Simulation summary

[r2SCAN+rVV10] polar Pca2₁ phase of ZrO2 with 3.12 cat.% Ba and compensating vacancies on 1.56% of O sites, stress-free, one quasi-random Zr31BaO63 cell, single domain, axis 1 the long one and 3 along the polarization as counted from fluorite (remark: not checked against measurements): e33 = -1.62 C m⁻², e31 = -1.64 C m⁻², e32 = -2.06 C m⁻², e15 = -0.26 C m⁻², e24 = 0.64 C m⁻²
[r2SCAN+rVV10] La-substituted wurtzite Al0.75Sc0.25N (8.33% cation-site substitution), (0001) film at -3% biaxial strain, one quasi-random Al32Sc12La4N48 cell, single domain (remark: not checked against measurements): e33 = 1.71 C m⁻², e31 = -0.75 C m⁻², e15 = -0.68 C m⁻², clamped-film piezoelectric coefficient e31,f = -1.51 C m⁻²
[r2SCAN+rVV10] wurtzite Al0.75Sc0.25N with Zn on 12.5% of the cation sites and compensating vacancies on 4.17% of the N sites, stress-free, one quasi-random Al30Sc12Zn6N46 cell, single domain (remark: not checked against measurements): e33 = 2.33 C m⁻², e31 = -0.58 C m⁻², e15 = -0.24 C m⁻², clamped-film piezoelectric coefficient e31,f = -1.89 C m⁻²
[r²SCAN] polar orthorhombic (Pca21) ZrO2 with Al on 6.25% of the cation sites and compensating vacancies on 1.56% of the O sites, (001) film at -3% biaxial strain, one quasi-random Zr30Al2O63 cell, single domain, axis 1 the long one and 3 along the polarization as counted from fluorite (remark: not checked against measurements; functionals disagree widely): e33 = -0.18 C m⁻²
[r2SCAN+rVV10] wurtzite Al0.67Sc0.33N co-doped with 2.08% C and 2.08% O on the anion sublattice, stress-free, one quasi-random Al32Sc16CN46O cell, single domain (remark: not checked against measurements): e33 = 2.53 C m⁻², e31 = -0.75 C m⁻², e15 = -0.24 C m⁻², clamped-film piezoelectric coefficient e31,f = -2.34 C m⁻²
[HSE] wurtzite AlN with Mg on 25% of the cation sites and Zr on 25% of the cation sites, with the dopants filling whole columns along c, stress-free, Al24Mg12Zr12N48 cell, single domain (remark: not checked against measurements): e33 = 2.82 C m⁻², e31 = -0.79 C m⁻², e15 = -0.21 C m⁻², clamped-film piezoelectric coefficient e31,f = -2.42 C m⁻²
[r2SCAN+rVV10] polar Pca2₁ phase of HfO2 with 12.5 cat.% La and compensating vacancies on 3.12% of O sites, stress-free, one quasi-random Hf28La4O62 cell, single domain, axis 1 the long one and 3 along the polarization as counted from fluorite (remark: not checked against measurements): e33 = -0.33 C m⁻², e31 = -0.89 C m⁻², e32 = -1.06 C m⁻², e15 = -0.01 C m⁻², e24 = 0.58 C m⁻²
[GGA-PBEsol] wurtzite ZnO co-doped with Li (4.17% of cation sites) and Al (4.17% of cation sites), stress-free, one quasi-random Zn44Li2Al2O48 cell, single domain (remark: not checked against measurements): e33 = 1.22 C m⁻², e31 = -0.63 C m⁻², e15 = -0.48 C m⁻², clamped-film piezoelectric coefficient e31,f = -1.24 C m⁻²
[HSE] In-substituted wurtzite AlN (16.7% cation-site substitution), stress-free, one quasi-random Al40In8N48 cell, single domain (remark: not checked against measurements): e33 = 1.37 C m⁻², e31 = -0.59 C m⁻², e15 = -0.35 C m⁻², clamped-film piezoelectric coefficient e31,f = -0.99 C m⁻²
[GGA-PBEsol] HfO2:(Gd,F) in the polar Pca2₁ phase, 6.25% cation-site Gd and 3.12% anion-site F, stress-free, one quasi-random Hf30Gd2O62F2 cell, single domain, axis 1 the long one and 3 along the polarization as counted from fluorite (remark: not checked against measurements): e33 = -1.28 C m⁻², e31 = -1.50 C m⁻², e32 = -1.32 C m⁻², e15 = -0.22 C m⁻², e24 = 0.69 C m⁻²
[r2SCAN+rVV10] polar orthorhombic (Pca21) ZrO2 with Sr on 3.12% of the cation sites and compensating vacancies on 1.56% of the O sites, (111) film at -2% biaxial strain, one quasi-random Zr31SrO63 cell, single domain, axis 1 the long one and 3 along the polarization as counted from fluorite (remark: not checked against measurements): e33 = -2.30 C m⁻², e31 = -1.25 C m⁻², e32 = -2.27 C m⁻², e15 = -0.16 C m⁻², e24 = 0.67 C m⁻²
[r2SCAN+rVV10] wurtzite AlN co-doped with Zn (8.33% of cation sites) and Hf (8.33% of cation sites), (0001) film at 0% biaxial strain, one quasi-random Al40Zn4Hf4N48 cell, single domain (remark: not checked against measurements): e33 = 1.76 C m⁻², e31 = -0.66 C m⁻², e15 = -0.31 C m⁻², clamped-film piezoelectric coefficient e31,f = -1.30 C m⁻²
[GGA-PBEsol] Y-substituted wurtzite Al0.67Sc0.33N (8.33% cation-site substitution), (0001) film at +3% biaxial strain, one quasi-random Al28Sc16Y4N48 cell, single domain (remark: not checked against measurements; functionals disagree widely): e33 = 4.31 C m⁻²
[r²SCAN] polar Pca2₁ phase of HfO2 with 6.25 cat.% Sc and compensating vacancies on 1.56% of O sites, (111) film at +3% biaxial strain, one quasi-random Hf30Sc2O63 cell, single domain, axis 1 the long one and 3 along the polarization as counted from fluorite (remark: not checked against measurements; functionals disagree widely): e33 = -3.15 C m⁻²
[DFT-LDA] Y-substituted wurtzite AlN (33.3% cation-site substitution), (0001) film at +1% biaxial strain, one quasi-random Al32Y16N48 cell, single domain (remark: not checked against measurements): e33 = 2.48 C m⁻², e31 = -0.80 C m⁻², e15 = -0.36 C m⁻², clamped-film piezoelectric coefficient e31,f = -2.27 C m⁻²
[GGA-PBEsol] wurtzite AlN with Li on 4.17% of the cation sites and Ta on 4.17% of the cation sites, stress-free, one quasi-random Al44Li2Ta2N48 cell, single domain (remark: not checked against measurements): e33 = 1.86 C m⁻², e31 = -0.65 C m⁻², e15 = -0.32 C m⁻², clamped-film piezoelectric coefficient e31,f = -1.33 C m⁻²